First-principles data

| compound | space group | system | functional | result |
|---|---|---|---|---|
| tetragonal Rh-Pt-Cu compound RhPtCu₂ | P4/mmm | neutral missing copper atom, 32-atom host supercell | HSE12s | density of electronic states g(E) within roughly 0.4 eV on either side of the Fermi level 0.841 states/eV per atom |
| tetragonal Ta₂Si (tantalum silicide) | I4/mcm | molybdenum substituting for silicon, substitution level 1/8 | HSE12 | density of electronic states g(E) within roughly 0.4 eV on either side of the Fermi level 0.442 states/eV per atom |
| hexagonal La-Cu-Al compound La₂CuAl₃ | P6₃/mmc | neutral missing aluminum atom, 36-atom host supercell | DFT-HSE06 | density of electronic states g(E) within roughly 0.4 eV on either side of the Fermi level 0.468 states/eV per atom |
| trigonal ordered Hf₀.₂Ti₀.₈Te₂ | P3̄m1 | - | HISS | density of electronic states g(E) within roughly 0.4 eV on either side of the Fermi level 0.253 states/eV per atom |
| VCr2Mn3 | P4/mmm | Mo substituting for Cr, 1 in 8 | r2SCAN+rVV10 | density of electronic states g(E) within roughly 0.4 eV on either side of the Fermi level 1.152 states/eV per atom |
| orthorhombic Co₉PdB₄P₂ | Cmme | middle one of the dopant pairs | DFT-HSE06 | density of electronic states g(E) within roughly 0.4 eV on either side of the Fermi level 0.188 states/eV per atom; spin polarization near the Fermi level 8.82 %; net μ_spin per cell 23.13 Bohr magnetons; maximum local spin moment 1.489 Bohr magnetons |
| Hf5Te4 | I4/m | Mo substituting for Hf (12-fold site), 10% Mo | rev-vdW-DF2 | density of electronic states g(E) within roughly 0.4 eV on either side of the Fermi level 0.501 states/eV per atom |
| W4MoC5 | P-6m2 | Ti substituting for W (site 1 of 2), 1 in 16 | DFT-r2SCAN | density of electronic states g(E) within roughly 0.4 eV on either side of the Fermi level 0.236 states/eV per atom |
| tetragonal LaRuRhAs₂ (lanthanum ruthenium rhodium arsenide) | I4̄m2 | neutral interstitial ruthenium, 25-atom host supercell | r2SCAN+D3(BJ) | density of electronic states g(E) within roughly 0.4 eV on either side of the Fermi level 0.498 states/eV per atom |
| hexagonal Co-Pd compound Co₃Pd₂ | P6̄m2 | iron substituting for cobalt (site 1 of 4), Fe doping level: 16.7% | DFT-r2SCAN | density of electronic states g(E) within roughly 0.4 eV on either side of the Fermi level 0.884 states/eV per atom; spin polarization near the Fermi level -69.62 %; net μ_spin per cell 14.02 Bohr magnetons; maximum local spin moment 3.153 Bohr magnetons |
| rhombohedral Sr-In-Al compound Sr₅InAl₈ | R3̄m | neutral missing aluminum atom (3-fold site), 28-atom host supercell | DFT-HSE06 | density of electronic states g(E) within roughly 0.4 eV on either side of the Fermi level 0.398 states/eV per atom |
| Pd5CuAs | P4/mmm | - | BEEF-vdW | density of electronic states g(E) within roughly 0.4 eV on either side of the Fermi level 0.598 states/eV per atom |
| trigonal Zr₃SSe₃Te₂ | P3m1 | niobium substituting for zirconium (site 3 of 3), substitution level 1/12 | r2SCAN+D3(BJ) | density of electronic states g(E) within roughly 0.4 eV on either side of the Fermi level 0.296 states/eV per atom |
| tetragonal Ni-Cu compound Ni₈Cu | I4/mmm | neutral copper-on-nickel antisite (next to 1 Cu and 11 Ni), 27-atom host supercell | DFT-r2SCAN | density of electronic states g(E) within roughly 0.4 eV on either side of the Fermi level 1.135 states/eV per atom; spin polarization near the Fermi level -73.56 %; net μ_spin per cell 16.36 Bohr magnetons; maximum local spin moment 0.768 Bohr magnetons |
| Ti2VSi2Ge | Cmmm | - | DFT-HSE06 | density of electronic states g(E) within roughly 0.4 eV on either side of the Fermi level 0.441 states/eV per atom |
| triclinic TiSn₃S₅Se₃ | P1 | neutral missing selenium atom (site 1 of 3), 24-atom host supercell | HSE06+D3(BJ) | density of electronic states g(E) within roughly 0.4 eV on either side of the Fermi level 0.044 states/eV per atom |